Simulation summary

Ca3Mg3In2Ga intermetallic, slab model of the (10-10) surface, film thickness ~14 Å, plane indexed on the ordered lattice, Ba replacing the outermost Ca atoms by DFT-PBEsol -> workfunction 2.61 eV
hafnium boride Hf2B3 (#63), (100) slab, film thickness 5.2 Å by DFT-HSE06 -> workfunction 4.70 eV
ScCoC2 (P4/nmm), (100) surface, 5.0 Å film by DFT-PBEsol -> workfunction 4.03 eV
AuCu3In (Imma), (001) surface, 6.4 Å film by DFT-PBEsol -> workfunction 4.25 eV
TaRh2Al intermetallic, slab model of the (110) surface, ~10 Å thick by DFT-HSE06 -> workfunction 4.64 eV
ZrCuSn intermetallic (#186), (11-20) slab, film thickness 8.8 Å by DFT-r2SCAN -> workfunction 4.31 eV
Co3Pt intermetallic (#139), (100) slab, film thickness 5.4 Å by DFT-PBEsol -> workfunction 5.01 eV
SrIn8 intermetallic (#139), (100) slab, film thickness 9.8 Å by r2SCAN+D4 (remark: doubtful: the cells may differ in a second way, such as a distortion that only some of them made, so their differences needn't come from the stated change) -> workfunction 3.93 eV
strontium indium phosphide SrInP (#62), (100) slab, film thickness 11.1 Å by DFT-PBEsol -> workfunction 3.94 eV
Zr2PdAl intermetallic (#123), (110) slab, film thickness 6.4 Å by DFT (LDA) -> workfunction 3.69 eV
Ti2Al intermetallic (#194), (10-10) slab, film thickness 3.9 Å by DFT (LDA) -> workfunction 3.97 eV
Cu7Zn2 intermetallic (#189), (10-10) slab, film thickness 6.0 Å by GAM -> workfunction 4.32 eV
Rh3Ga intermetallic (#221), (111) slab, film thickness 13.1 Å by OFR2 -> workfunction 4.91 eV
TiNbRu2 intermetallic (#123), (110) slab, film thickness 4.3 Å by GAM -> workfunction 4.16 eV
Ca2LaCu intermetallic (#99), (110) slab, film thickness 5.1 Å by DFT-HSE06 -> workfunction 2.77 eV
BaLaPd2Ga2, (11-20) film, about 9 Å thick by DFT-PBEsol -> workfunction 3.04 eV
ordered Rb0.5K2.5P (#156), (11-20) slab, film thickness 8.5 Å by DFT-PBEsol (remark: doubtful) -> workfunction 2.24 eV
Co3Sn4 intermetallic (#166), (10-11) slab, film thickness 10.3 Å by DFT-PBEsol -> workfunction 4.36 eV
strontium platinum tungsten oxide SrPtWO6 (#149), (11-20) slab, film thickness 10.5 Å by DFT-PBEsol (remark: doubtful: a missing or small moment may come from starting with too little spin, or none) -> workfunction 5.76 eV
ytterbium palladium silicide YbPd2Si, slab model of the (010) surface, approx. thickness 10 Å, Ag instead of the outermost Pd by DFT-PBEsol -> workfunction 4.00 eV
WCo5Pt6 intermetallic (#65), (010) slab, film thickness 17.0 Å by DFT-r2SCAN -> workfunction 4.82 eV
InTa4Se4S4 (#216), (001) slab, film thickness 10.4 Å by DFT-PBEsol -> workfunction 4.57 eV
yttrium copper aluminum silicide Y3CuAl3Si2 (#189), (10-10) slab, film thickness 11.9 Å by DFT-HSE06 -> workfunction 2.94 eV
manganese germanide Mn3Ge2 (#166), (10-11) slab, film thickness 16.8 Å by DFT-PBEsol (remark: doubtful) -> workfunction 4.67 eV